- thermal ALD of CoAl on Al/Co-terminated CoAl(110) from CoCl2, then AlCl3, then H2, doses: 10 Pa for 2 s then 100 Pa for 10 s then 100 Pa for 10 s, with 5 s purges: a mean-field microkinetic model on rev-vdW-DF2 (worse than guessing on published processes) (remark: this model missed its lab check; growth from the precursor alone may be false; saturation is unsure, as dense layers rebuild the surface; self-limited growth, off the film's composition) net areal density of Al atoms added per cycle at 300 °C 0.00 atoms/nm², net areal density of Co atoms added per cycle at 300 °C 2.1 atoms/nm²
- gas-phase dissociative ionization e⁻ + NbO(OMe)3 → Nb(OMe)3 + O⁺ + 2 e⁻: B2GP-PLYP-D3(BJ)//ωB97X-D3(BJ) (remark: not checked against measurements) thermodynamic threshold energy at 0 K 21.48 eV